Sb2O3(TeO3)2 (P21/c) by r²SCAN -> heat of formation -1.3 eV per atom